the solid phase of BiBr3 (layered C2/m structure, 2 f.u. per primitive cell) was studied in r²SCAN-D4//rev-vdW-DF2 (remark: the same calculation in rev-vdW-DF2 missed its lab check on differences between like compounds; melting and decomposition are ignored), where its log10 of the vapor pressure in Pa at 25 °C equals -6.7, its log10 of the vapor pressure in Pa at 250 °C equals 2.3, its log10 of the vapor pressure in Pa at 300 °C equals 3.3, its log10 of the vapor pressure in Pa at 350 °C equals 4.2 and its equilibrium sublimation temperature at p = 1 Torr equals 514 K.